Relaxed structures from a DFT study of Hf on Al's site next to a vacancy of Al in Al2O3 (R-3c)

They can include metastable forms, forms that only their symmetry keeps from distorting, and reference structures, such as a clean host or a free molecule. Many lattices were held, and may come from another functional. Learned potentials proposed many of the starting structures, and made any amorphous part.

A supercell with the defect (74 Al, 1 Hf and 114 O atoms, charge -3, net moment 1 μB), relaxed in HSE06:
189
Lattice="4.7596 10.9917 -4.3321 7.1393 -9.6178 -4.3321 -11.8989 -1.374 -4.3321" pbc="T T T"
Al 0.023 -0.148 -11.07
Al -2.359 1.363 -10.591
Al 2.356 1.376 -10.612
O -3.142 -5.379 -9.765
O -3.132 -2.849 -9.779
O 4.045 -1.259 -9.757
O -3.316 0.007 -9.753
O 1.463 0.018 -9.779
O 6.207 0.008 -9.753
O 4.022 1.254 -9.757
O -0.94 -4.116 -9.674
O 1.683 -2.832 -9.694
O -0.741 1.266 -9.727
O -3.1 2.848 -9.744
O 1.6 2.842 -9.75
O -0.934 4.131 -9.737
O -3.112 5.381 -9.728
O -0.733 -1.253 -9.648
Al 0.029 -5.528 -8.971
Al -4.77 -5.503 -8.908
Al -2.433 -1.369 -8.908
Al 7.13 -1.371 -8.907
Al 2.408 -1.324 -8.926
Al 4.756 2.737 -8.907
Al -4.761 2.75 -8.92
Al -0.025 2.75 -8.903
Al -2.392 6.871 -8.902
Al 0.008 -2.733 -8.747
Al -2.429 -4.154 -8.456
Al 2.465 -4.108 -8.467
Al -4.754 -8.261 -8.409
Al -4.772 0 -8.428
Al -0.024 0.044 -8.42
Al 4.757 0 -8.427
Al 9.507 -0.005 -8.441
Al -2.401 4.127 -8.406
Al 2.366 4.099 -8.414
Al -4.762 8.252 -8.45
O 0.767 -4.169 -7.838
O -1.559 -5.559 -7.664
O -1.648 -2.639 -7.715
O 0.926 -1.38 -7.72
O 10.35 -1.365 -7.698
O -6.378 5.528 -7.709
O -6.36 8.206 -7.699
O -3.838 -9.626 -7.585
O -6.403 -8.359 -7.568
O -1.653 -8.359 -7.593
O -4.053 -6.766 -7.572
O 0.771 -6.776 -7.648
O -6.214 -5.495 -7.571
O 3.324 -5.498 -7.589
O -4.049 -4.229 -7.58
O 5.498 -4.226 -7.568
O -6.402 -2.63 -7.583
O 3.129 -2.641 -7.562
O 7.867 -2.624 -7.584
O -3.849 -1.369 -7.603
O 5.674 -1.372 -7.585
O -6.419 -0.114 -7.595
O -1.656 -0.1 -7.557
O 3.111 -0.112 -7.603
O 7.841 -0.093 -7.593
O -4.029 1.483 -7.592
O 0.723 1.494 -7.57
O 5.482 1.485 -7.589
O 10.246 1.476 -7.558
O -6.219 2.723 -7.615
O 3.284 2.722 -7.557
O 8.065 2.747 -7.578
O -1.468 2.752 -7.57
O -4.039 4.014 -7.593
O 0.714 4.012 -7.571
O 5.478 4.003 -7.601
O -1.652 5.61 -7.576
O 3.064 5.585 -7.553
O -3.84 6.877 -7.572
O 0.873 6.885 -7.576
O -1.658 8.14 -7.583
O -4.013 9.74 -7.601
Al -7.138 1.376 -6.757
Al 4.748 5.522 -6.763
Al -4.904 5.558 -6.761
Al -7.136 -6.871 -6.718
Al -2.398 -6.884 -6.726
Al 2.398 -6.87 -6.739
Al -4.744 -2.722 -6.737
Al 4.749 -2.734 -6.715
Al 9.628 -2.654 -6.75
Al 2.377 1.334 -6.734
Al -2.387 1.356 -6.718
Al 7.132 1.376 -6.742
Al -0.005 5.506 -6.722
Al -2.386 9.626 -6.744
Al 2.378 -9.615 -6.269
Al -4.768 -5.487 -6.255
Al 2.235 -1.494 -6.276
Al -7.148 -1.373 -6.272
Al -2.222 -1.439 -6.258
Al 7.145 -1.382 -6.281
Al -9.527 2.779 -6.267
Al -4.747 2.761 -6.294
Al 0.001 2.755 -6.255
Al 4.744 2.752 -6.266
Al -2.399 6.858 -6.265
Al 4.767 -5.5 -6.25
Hf -0.042 -5.246 -6.191
Al 2.405 6.91 -6.214
Al 7.114 6.875 -6.236
O -10.214 -1.45 -5.462
O -5.472 4.222 -5.481
O 6.223 5.449 -5.469
O 4.013 -9.72 -5.406
O 1.649 -8.134 -5.425
O 6.437 -8.132 -5.399
O -1.012 -6.984 -5.385
O 3.901 -6.912 -5.424
O -3.14 -5.608 -5.397
O 1.864 -5.637 -5.376
O 6.415 -5.614 -5.411
O -5.503 -4.001 -5.415
O 4.075 -4.015 -5.393
O -8.048 -2.74 -5.415
O -3.333 -2.725 -5.426
O 6.221 -2.739 -5.409
O -5.503 -1.469 -5.421
O 4.012 -1.496 -5.417
O -7.864 0.117 -5.428
O -3.098 0.113 -5.42
O 1.642 0.097 -5.441
O 6.398 0.108 -5.428
O -10.432 1.39 -5.418
O -5.672 1.368 -5.446
O -0.921 1.413 -5.398
O 3.836 1.367 -5.417
O -7.863 2.624 -5.447
O -3.109 2.641 -5.417
O 1.649 2.636 -5.412
O 6.402 2.629 -5.428
O -0.721 4.242 -5.411
O 4.019 4.22 -5.419
O -3.276 5.49 -5.408
O 1.451 5.512 -5.406
O 4.035 6.741 -5.423
O -0.745 6.761 -5.413
O 1.591 8.376 -5.441
O 6.423 8.367 -5.426
O 3.82 9.634 -5.408
O -0.94 -3.845 -5.251
O 1.511 -2.801 -5.316
O -0.759 -1.353 -5.286
Al 4.784 -8.262 -4.567
Al -9.521 0.003 -4.58
Al -4.739 0.01 -4.596
Al 4.744 -0.02 -4.594
Al -2.362 4.118 -4.571
Al 2.378 4.128 -4.572
Al -2.479 -4.095 -4.484
Al 2.428 -4.108 -4.521
Al 0.001 0.041 -4.543
Al 4.756 8.25 -4.373
Al -0.018 -2.672 -4.221
Al 2.409 -6.866 -4.083
Al -4.785 -2.717 -4.098
Al 4.768 -2.74 -4.086
Al -7.133 1.368 -4.108
Al -2.376 1.374 -4.089
Al 2.384 1.371 -4.099
Al 0.008 5.517 -4.073
Al 4.762 5.495 -4.129
O 0.926 -4.129 -3.26
O -4.04 -1.241 -3.256
O -6.217 0.004 -3.259
O 3.306 -0.007 -3.262
O -4.029 1.268 -3.257
O 0.74 1.283 -3.257
O -1.638 2.869 -3.252
O 3.106 2.858 -3.259
O 0.921 4.124 -3.252
O 3.14 -5.39 -3.217
O 3.151 -2.866 -3.209
O -1.693 -2.84 -3.181
O 0.732 -1.236 -3.234
O -1.468 0.059 -3.189
O 3.113 5.388 -3.24
Al -2.37 -1.358 -2.395
Al 2.364 -1.388 -2.41
Al 0.009 2.745 -2.398
Al 0.004 -0.027 -1.903
